Simulation summary

| crystal | symmetry | system | method | remark | Eb (positive if bound) [eV] |
|---|---|---|---|---|---|
| Mo (molybdenum) | #229 | Ru-S pair (Ru on Mo's site and S on Mo's site), 108-site supercell, pair separation 3.27 Å, lattice-site separation 3.15 Å, 4 common host neighbors | PBEsol on rescaled r2SCAN geometries | the same calculation in r2SCAN missed its lab check on indium's pairs in Cu and Ag | 0.338 |